Computed values

We ran HSE06@PBE on Al2O3 (R-3, rhombohedral) and found that its calculated band gap is 7.74 eV. When Al2O3 (phase not stated) is measured, the band gap is 8.7 eV (approximate value).